Computed values

[r2SCAN+rVV10] clean Si(001)-(2×1) under +1.5% biaxial strain, neutral Ge atom on Si's site, slab model with a 2.44 nm² lateral cell: average bond length between a Ge atom in the sixth atomic layer and its host neighbors = 2.40 angstrom, mean length of the Ge atom's bonds to the host (in the ninth atomic layer) = 2.40 Å
[r2SCAN+rVV10] clean Si(001)-(2×1) surface with As as the topmost atomic layer, neutral Ge atom on Si's site, slab model with a 2.36 nm² lateral cell: mean length of the Ge atom's bonds to the host (in the ninth atomic layer) = 2.39 Å